{"formula": "rhombohedral ordered Zn0.5Cd0.5PO3", "sg": "R3, No. 146", "xc": "PBEsol+D3(BJ)", "remark": "doubtful: it includes the strain energy of another functional's geometry", "formation energy referenced to the R3 phases of CdPO3 and ZnPO3 [meV per atom]": 13.42}